Calculated properties

PBEsol ΔSCF on r²SCAN+rVV10 geometries run on (0001)-oriented α-Al₂O₃ with its surface hydroxylated to 15.3 bridging OH per nm², O atom (in C6H14O3V; bonded to C and V; accepting an H bond from O; one of 2 alike) of the adsorbed product of the step O-H* + VO(OiPr)3 → O-VO(OiPr)2* + iPrOH, adsorption density 0.73 nm⁻² (remark: its lab check passed, but had no case like this; the product may have lower forms) finished: O 1s binding energy (referenced to the vacuum level of the adsorbate-free surface, calibrated to one measured line) = 536.08 eV, O 1s BE shift from the substrate signal = 1.74 eV
r²SCAN run on MgZnO₂:Mo (space group Pmc2₁) with Mo substituting 6.25% of Mg, [Mo_Mg] = 1.3×10²¹ cm⁻³, ordered alloy, periodic array of neutral dopants, at the undoped r2SCAN lattice, site symmetry 1, no spin-orbit coupling (remark: not checked against measurements; another form is close in energy, and other methods may prefer it) finished: theoretical ⟨E⟩ − E_v of the majority-spin impurity band in the bandgap = 1.80 eV, theoretical offset from the valence band maximum to the bottom of the majority-spin in-gap dopant band = 1.71 eV, theoretical highest energy of the dopant-induced gap band in the majority spin channel with respect to the VBM = 1.91 eV, filling fraction of the dopant-induced majority-spin band in the gap = 100 %, Mo-projected weight of the in-gap impurity band (majority spin) = 76 %, contribution from the neighbours of Mo to the impurity band in the band gap (majority spin) = 17 %
r²SCAN+rVV10//rev-vdW-DF2 run on reaction H2O2* → 2 OH* on Rh(111) precovered with 2.5 Me-amd per nm², 1.57 nm² cell, Me-amd: N,N'-dimethylacetamidinate (remark: the same calculation in rev-vdW-DF2 missed its lab check on clean surfaces' barriers; the slab's lower magnetic state isn't used; the clean surface's value is doubtful; the clean surface's cell may differ in width) finished: transition-state energy relative to that on the clean surface, both referenced to the gas phase = -0.15 eV
ωB97M-V/SMD//B3LYP-D4 run on aqueous-phase Si–O bond scission in the SiO₂ model cluster Si(OSiH₃)₂F-OSiH₃ by H2O with the assistance of F⁻, associative pathway, 3 additional explicit waters, etchant concentration 1 mol/L (remark: this method missed its lab check) finished: electronic energy of the third intermediate (an adduct) with respect to the isolated reactants = -26.6 kJ/mol, ΔE(INT4, adduct) vs. separated reactants = -37.0 kJ/mol, electronic energy of TS4 (Si–O bond cleavage) relative to the separated reactants = -31.4 kJ/mol
rev-vdW-DF2 + harmonic transition-state theory run on outward diffusion of C at the Si-terminated MnP-type RhSi(011) surface, axes b < a < c, 1.3 C atoms/nm², from its most stable site up to 2.15 Å deep to that on the surface (remark: not checked against measurements; a lower route may have been missed) finished: lg(k/s⁻¹) at 200 °C = 8.1, lg(k/s⁻¹) at 300 °C = 9.0, lg(k/s⁻¹) at 400 °C = 9.6
r²SCAN run on amorphous Ga-Zn oxide (Ga:Zn = 5:1), O atom (bonded to 3 Ga and 1 Zn; 2.26 Å from the defect) at an O vacancy holding one H (charge -1; as H on metal; the missing O was bonded to 3 Ga; nearest metals Ga at 1.6 Å, Ga at 1.7 Å, Ga at 2.1 Å, Ga at 3.2 Å and Ga at 3.6 Å) (remark: such values missed their lab check; a learned potential made the glass; metals trap two of the electrons) finished: oxygen-17 quadrupolar coupling C_Q = 4.47 MHz, quadrupolar asymmetry parameter η_Q = 0.31
r²SCAN+rVV10 run on vacancy-compensated Be-doped Pca2₁ ZrO₂, Be on 3.12% of cation sites and vacancies on 1.56% of O sites, film constrained in plane to the (111) net of the polar phase, biaxially strained by -2%, own lowest-energy orientation, alloy modeled by one Zr₃₁BeO₆₃ SQS finished: mean Bader charge on Be atoms = 1.76 e, mean Bader charge on Zr atoms = 2.68 e, mean Bader charge on O atoms = -1.35 e
ωB97M-V/SMD//B3LYP-D4 run on the aqueous cleavage of the Si-N bond of Si(NHSiH3)(OH)2-NHSiH3 (a cluster model of silicon nitride) by H2PO4⁻, 3 further explicit waters, etchant at 1 mol/L, associative path (remark: this method missed its lab check) finished: Gibbs free energy of the reactant complex relative to the separated reactants at 25 °C = 10.0 kJ/mol, first transition-state free energy referenced to the reactants at infinite separation (silicon–oxygen bond formation, 25 °C) = 55.9 kJ/mol, free energy of the adduct intermediate relative to the isolated reactants at 25 °C = -1.7 kJ/mol, G(TS2) − G(separated reactants) for the Si–N bond-breaking step at 25 °C = 2.1 kJ/mol, product-complex free energy at 25 °C, referenced to the free reactants = -29.8 kJ/mol
r²SCAN run on an O vacancy with added N near the interface of amorphous SiO2 on amorphous InGaZnO4, 3.1 Å into the amorphous InGaZnO4 from interface 2 (remark: one site in one model; a metastable level in HSE06; the glass itself may hold the carrier; the same calculation in HSE06 missed its lab check) finished: trap energy E_T − E_V for the +2/+1 transition, with respect to the a-InGaZnO₄ valence band = 0.52 eV, trap energy E_T − E_V for the +1/0 transition, with respect to the a-InGaZnO₄ valence band = 0.67 eV, trap energy E_T − E_V for the 0/-1 transition, with respect to the a-InGaZnO₄ valence band = 1.05 eV
GGA-PBEsol run on cubic Ni (Fm3̄m), tensile loading in the [111] direction, uniaxial stress state finished: frequency of the softest non-translational phonon mode in a small supercell under 12.5% tensile strain (negative values denote imaginary modes) = 1.36 THz
ωB97M-V/SMD//B3LYP-D4 run on attack of aqueous H₃PO₄ that severs the Zn–O bond of Zn(OH)(H₂O)₂–OSn(OH)₃ (a molecular model of indium, gallium, zinc or tin oxides such as IGZO or ITO), 3 additional explicit waters, etchant concentration 1 mol/L, via initial coordination of the entering group to the metal (remark: this method missed its lab check; a structure keeps a stray imaginary mode; includes the metal's uptake of water; the metal may hold too few waters; forms with a further bridge, which can be much lower, were left out) finished: electronic energy ΔE of the first TS (formation of the zinc-oxygen bond) with the isolated reactants as zero = -204.7 kJ/mol
HSE run on orthorhombic Sb₂Se₃ (Pnma), Pd dopant on a Sb site, substitutional on Wyckoff letter c (multiplicity 4), selenium coordination number 5, mean neighbour distance 2.84 Å finished: Pd–Se nearest-neighbour bond length for charge +1 = 2.41 Å, magnitude of the Pd displacement from its lattice site for defect charge +1 = 0.31 Å, Pd–Se nearest-neighbour bond length for charge 0 = 2.51 Å, magnitude of the Pd displacement from its lattice site for defect charge 0 = 0.32 Å, Pd–Se nearest-neighbour bond length for charge -1 = 2.50 Å, magnitude of the Pd displacement from its lattice site for defect charge -1 = 0.14 Å
optB86b-vdW on r²SCAN geometries run on ScAl (Pm-3m), Ta on Sc's site (remark: not checked against measurements) finished: defect formation energy of dissolved Ta, chemical potentials fixed by bulk Ta and bulk Sc = 1.44 eV
HSE06 on r²SCAN geometries run on amorphous ternary oxide containing indium and gallium in a mole ratio of 1 to 5, Ga atom (bonded to 4 O; 3.13 Å from the defect) at an O vacancy (charge 0; the missing O was bonded to 3 Ga; nearest metals Ga at 1.4 Å, Ga at 1.7 Å, Ga at 2.1 Å, Ga at 3.1 Å and Ga at 3.6 Å) (remark: such values missed their lab check; a learned potential made the glass) finished: ⁷¹Ga quadrupole coupling constant (C_Q) = -16.4 MHz
RPBE//r²SCAN+rVV10 run on bare GaN(10-10), reaction ZnEt2 → ZnEt* + Et* (dissociative adsorption), simulation box cross-sectional area: 0.99 nm2 (remark: not checked against measurements) finished: E_rxn of the product vs. separated reactants = -1.38 eV, ΔE from isolated reactants to the product in its lowest-energy configuration found = -1.25 eV
rev-vdW-DF2 run on loss of one H atom from adsorbed CH₂CNH to the Al/Ru-terminated RuAl(110) surface, leaving CH₂CN* and H* (remark: this method missed its lab check) finished: forward activation barrier from the adsorbed reactant = 1.30 eV, E_a,app (from the gas-phase reactant) = -1.30 eV